Calculated properties

Calculations on Fm-3m NdN(100) on Fm-3m CaSe(100) with r²SCAN+rVV10 with HSE06 band edges (remark: 4f levels left out) yield a valence offset (film less substrate) of 0.834 eV and a conduction offset (film less substrate) of -1.52 eV.
With r²SCAN+rVV10, we obtain for a film of tetragonal ZnGeAs2(110) on cubic Ge(110) a work of separation of 2.08 J/m², a shortest distance across of 2.39 Å and an interface dipole of -0.0411 eV.
With r²SCAN+rVV10 with HSE06 band edges, we obtain for a cubic SrTe(100)/cubic SiGe(110) heterostructure a valence offset (film less substrate) of -0.869 eV and a conduction offset (film less substrate) of 0.321 eV.
With r²SCAN+rVV10, we obtain for a film of hexagonal Cd(0001) on orthorhombic Ca2Ga2O5(010) a shortest distance across of 2.29 Å and an interface dipole of -0.0620 eV.
With r²SCAN+rVV10, we obtain for P-421c Pd4S(001) on F-43m BN(100) (remark: this method failed a lab check: work of separation) a work of separation of 3.63 J/m².
With r²SCAN+rVV10 with HSE06 band edges, we obtain for monolayer WS2 on RuO2(110) (remark: this method failed a lab check: a barrier's change between two contacts, against spectra) an electron barrier of 1.49 eV and a hole barrier of 0.572 eV.
With r²SCAN+rVV10 with HSE06 band edges, we obtain for cubic Fe(100)/cubic HfPdSn(100) (remark: this method failed a lab check: a barrier's change between two metals on one substrate) an electron barrier of 0.320 eV and a hole barrier of 0.261 eV.
Calculations on a film of body-centered cubic W(100) on cubic Bi4Si3O12(100) with r²SCAN+rVV10 yield a shortest distance across of 1.89 Å and an interface dipole of -0.490 eV.
Calculations on a film of rhombohedral Ni3S2(10-11) on hexagonal WC(10-10) with r²SCAN+rVV10 yield a work of separation of 2.51 J/m², a shortest distance across of 1.79 Å and a contact potential of -0.800 eV.
Calculations on a Mo0.5W0.5Te2/InSe heterobilayer with r²SCAN+rVV10 with HSE06 band edges (remark: this method failed a lab check: barrier for holes) yield a hole barrier from the lower sheet into the upper of -1.49 eV.
With r²SCAN+rVV10, we obtain for a film of tetragonal NaMgAs(101) on monoclinic Ga2O3(100) a work of separation of 0.733 J/m², a shortest distance across of 2.05 Å and an interface dipole of -1.03 eV.
With r²SCAN+rVV10 with HSE06 band edges, we obtain for P-4m2 InGaP2(112) [zincblende (110)] on F-43m DyNiSb(110) (remark: 4f levels left out) a valence offset (film less substrate) of -0.507 eV and a conduction offset (film less substrate) of 0.841 eV.